Simulation summary

r2SCAN + spin-orbit coupling gives CdH2SBr2 (space group Cmc21) a spin-orbit-induced spin splitting in the valence band of 38 meV, a valence-band spin-splitting strength αv of 0.17 eV Å, an energy separation of the spin-split conduction bands of 0.00 meV and a coefficient α of the linear-in-k spin splitting in the conduction band of 0.08 eV Å.
r2SCAN + spin-orbit coupling gives sodium strontium bismuth oxide (NaSrBiO3) (space group P21/m) a spin-orbit-induced spin splitting in the valence band of 0.00 meV, a valence-band spin-splitting strength αv of 0.00 eV Å, an energy separation of the spin-split conduction bands of 0.00 meV and a coefficient α of the linear-in-k spin splitting in the conduction band of 0.00 eV Å.
r2SCAN + spin-orbit coupling predicts that barium gold fluoride (BaAu2F12) (space group P-43m) has a spin-orbit-induced spin splitting in the valence band of 6 meV and an energy separation of the spin-split conduction bands of 0.00 meV.
r2SCAN + spin-orbit coupling predicts that As2P (space group C2/m) has a spin-orbit-induced spin splitting in the valence band of 0.00 meV, a valence-band spin-splitting strength αv of 0.00 eV Å, an energy separation of the spin-split conduction bands of 0.00 meV and a coefficient α of the linear-in-k spin splitting in the conduction band of 0.00 eV Å.
r2SCAN + spin-orbit coupling predicts that BiAsO3 (space group P21/c) has a spin-orbit-induced spin splitting in the valence band of 0.00 meV, a valence-band spin-splitting strength αv of 0.00 eV Å, an energy separation of the spin-split conduction bands of 0.00 meV and a coefficient α of the linear-in-k spin splitting in the conduction band of 0.00 eV Å.
r2SCAN + spin-orbit coupling predicts that Ba2ZnAsP (space group Pmmn) has a spin-orbit-induced spin splitting in the valence band of 0.00 meV, a valence-band spin-splitting strength αv of 0.00 eV Å, an energy separation of the spin-split conduction bands of 0.00 meV and a coefficient α of the linear-in-k spin splitting in the conduction band of 0.00 eV Å.
r2SCAN + spin-orbit coupling predicts that NaThON (space group R-3m) has a spin-orbit-induced spin splitting in the valence band of 0.00 meV, a valence-band spin-splitting strength αv of 0.00 eV Å, an energy separation of the spin-split conduction bands of 0.00 meV and a coefficient α of the linear-in-k spin splitting in the conduction band of 0.00 eV Å.
r2SCAN + spin-orbit coupling predicts that potassium sodium iridium chloride (KNa2IrCl6) (space group R3) has a spin-orbit-induced spin splitting in the valence band of 9 meV and an energy separation of the spin-split conduction bands of 6 meV.
r2SCAN + spin-orbit coupling gives thallium magnesium scandium chloride (TlMgScCl6) (space group P-31c) a spin-orbit-induced spin splitting in the valence band of 0.00 meV, a valence-band spin-splitting strength αv of 0.00 eV Å, an energy separation of the spin-split conduction bands of 0.00 meV and a coefficient α of the linear-in-k spin splitting in the conduction band of 0.00 eV Å.
r2SCAN + spin-orbit coupling gives BaCa2MgSi2O8 (space group P-3) a spin-orbit-induced spin splitting in the valence band of 0.00 meV, a valence-band spin-splitting strength αv of 0.00 eV Å, an energy separation of the spin-split conduction bands of 0.00 meV and a coefficient α of the linear-in-k spin splitting in the conduction band of 0.00 eV Å.
r2SCAN + spin-orbit coupling gives cesium radium niobium oxide (CsRa2Nb3O10) (space group P4/mmm) a spin-orbit-induced spin splitting in the valence band of 0.00 meV, a valence-band spin-splitting strength αv of 0.00 eV Å, an energy separation of the spin-split conduction bands of 0.00 meV and a coefficient α of the linear-in-k spin splitting in the conduction band of 0.00 eV Å.
r2SCAN + spin-orbit coupling predicts that NASICON-type CdZr4(PO4)6 has a spin-orbit-induced spin splitting in the valence band of 0.00 meV, a valence-band spin-splitting strength αv of 0.00 eV Å, an energy separation of the spin-split conduction bands of 0.00 meV and a coefficient α of the linear-in-k spin splitting in the conduction band of 0.00 eV Å.
r2SCAN + spin-orbit coupling gives BaBiBSe4 (space group C2/m) a spin-orbit-induced spin splitting in the valence band of 0.00 meV, a valence-band spin-splitting strength αv of 0.00 eV Å, an energy separation of the spin-split conduction bands of 0.00 meV and a coefficient α of the linear-in-k spin splitting in the conduction band of 0.00 eV Å.
r2SCAN + spin-orbit coupling predicts that calcium aluminum nitride (Ca3Al2N4) (space group C2/m) has a spin-orbit-induced spin splitting in the valence band of 0.00 meV, a valence-band spin-splitting strength αv of 0.00 eV Å, an energy separation of the spin-split conduction bands of 0.00 meV and a coefficient α of the linear-in-k spin splitting in the conduction band of 0.00 eV Å.
r2SCAN + spin-orbit coupling gives Cu3NbSe3S (space group R3m) a spin-orbit-induced spin splitting in the valence band of 0.00 meV, a valence-band spin-splitting strength αv of 0.09 eV Å, an energy separation of the spin-split conduction bands of 0.00 meV and a coefficient α of the linear-in-k spin splitting in the conduction band of 0.07 eV Å.
r2SCAN + spin-orbit coupling predicts that BGSe (space group Pmn21) has a spin-orbit-induced spin splitting in the valence band of 0.00 meV, a valence-band spin-splitting strength αv of 0.05 eV Å, an energy separation of the spin-split conduction bands of 6 meV and a coefficient α of the linear-in-k spin splitting in the conduction band of 0.09 eV Å.
r2SCAN + spin-orbit coupling gives Ca10(AsO4)6(CO3) (space group P1) a spin-orbit-induced spin splitting in the valence band of 0.00 meV and an energy separation of the spin-split conduction bands of 0.00 meV.
r2SCAN + spin-orbit coupling gives sodium silver titanium sulfide (Na2Ag2TiS4) (space group I-42m) a spin-orbit-induced spin splitting in the valence band of 0.00 meV, a valence-band spin-splitting strength αv of 0.05 eV Å and an energy separation of the spin-split conduction bands of 0.00 meV.
r2SCAN + spin-orbit coupling gives ThZrGe2O8 (space group I-4m2) a spin-orbit-induced spin splitting in the valence band of 0.00 meV and an energy separation of the spin-split conduction bands of 0.00 meV.
r2SCAN + spin-orbit coupling predicts that BaCaBe2(BO3)2F2 (space group P-3c1) has a spin-orbit-induced spin splitting in the valence band of 0.00 meV, a valence-band spin-splitting strength αv of 0.00 eV Å, an energy separation of the spin-split conduction bands of 0.00 meV and a coefficient α of the linear-in-k spin splitting in the conduction band of 0.00 eV Å.
r2SCAN + spin-orbit coupling predicts that C10H8Cl4N2Zn (space group P-1) has a spin-orbit-induced spin splitting in the valence band of 0.00 meV, a valence-band spin-splitting strength αv of 0.00 eV Å, an energy separation of the spin-split conduction bands of 0.00 meV and a coefficient α of the linear-in-k spin splitting in the conduction band of 0.00 eV Å.
r2SCAN + spin-orbit coupling predicts that Bi4CdSe7 (space group P-3m1) has a spin-orbit-induced spin splitting in the valence band of 0.00 meV, a valence-band spin-splitting strength αv of 0.00 eV Å, an energy separation of the spin-split conduction bands of 0.00 meV and a coefficient α of the linear-in-k spin splitting in the conduction band of 0.00 eV Å.
r2SCAN + spin-orbit coupling predicts that C31H26N2O4S2 (space group P1) has a spin-orbit-induced spin splitting in the valence band of 0.00 meV and an energy separation of the spin-split conduction bands of 0.00 meV.
r2SCAN + spin-orbit coupling gives Ca2SCl2 (space group R-3m) a spin-orbit-induced spin splitting in the valence band of 0.00 meV, a valence-band spin-splitting strength αv of 0.00 eV Å, an energy separation of the spin-split conduction bands of 0.00 meV and a coefficient α of the linear-in-k spin splitting in the conduction band of 0.00 eV Å.
r2SCAN + spin-orbit coupling gives rubidium calcium copper chloride (Rb2CaCuCl5) (space group Cmc21) a spin-orbit-induced spin splitting in the valence band of 6 meV, a valence-band spin-splitting strength αv of 0.13 eV Å and an energy separation of the spin-split conduction bands of 0.00 meV.
r2SCAN + spin-orbit coupling gives lead cadmium oxide (PbCdO3) (space group R-3) a spin-orbit-induced spin splitting in the valence band of 0.00 meV, a valence-band spin-splitting strength αv of 0.00 eV Å, an energy separation of the spin-split conduction bands of 0.00 meV and a coefficient α of the linear-in-k spin splitting in the conduction band of 0.00 eV Å.
r2SCAN + spin-orbit coupling predicts that C2H3Cd2N3O5S (space group C2/c) has a spin-orbit-induced spin splitting in the valence band of 0.00 meV, a valence-band spin-splitting strength αv of 0.00 eV Å, an energy separation of the spin-split conduction bands of 0.00 meV and a coefficient α of the linear-in-k spin splitting in the conduction band of 0.00 eV Å.
r2SCAN + spin-orbit coupling predicts that RbY3F10 (space group Fm-3m) has a spin-orbit-induced spin splitting in the valence band of 0.00 meV, a valence-band spin-splitting strength αv of 0.00 eV Å, an energy separation of the spin-split conduction bands of 0.00 meV and a coefficient α of the linear-in-k spin splitting in the conduction band of 0.00 eV Å.
r2SCAN + spin-orbit coupling predicts that lithium indium tin bromide (LiInSn2Br6) (space group R3) has a spin-orbit-induced spin splitting in the valence band of 0.00 meV, a valence-band spin-splitting strength αv of 0.14 eV Å, an energy separation of the spin-split conduction bands of 120 meV and a coefficient α of the linear-in-k spin splitting in the conduction band of 0.71 eV Å.
r2SCAN + spin-orbit coupling gives intermetallic Cs2LiLuBi2 (space group Ibam) a spin-orbit-induced spin splitting in the valence band of 0.00 meV, a valence-band spin-splitting strength αv of 0.00 eV Å, an energy separation of the spin-split conduction bands of 0.00 meV and a coefficient α of the linear-in-k spin splitting in the conduction band of 0.00 eV Å.
r2SCAN + spin-orbit coupling predicts that C13H14N2O6S (space group P-1) has a spin-orbit-induced spin splitting in the valence band of 0.00 meV, a valence-band spin-splitting strength αv of 0.00 eV Å, an energy separation of the spin-split conduction bands of 0.00 meV and a coefficient α of the linear-in-k spin splitting in the conduction band of 0.00 eV Å.
r2SCAN + spin-orbit coupling gives GaPoCl (space group Pnnm) a spin-orbit-induced spin splitting in the valence band of 0.00 meV, a valence-band spin-splitting strength αv of 0.00 eV Å, an energy separation of the spin-split conduction bands of 0.00 meV and a coefficient α of the linear-in-k spin splitting in the conduction band of 0.00 eV Å.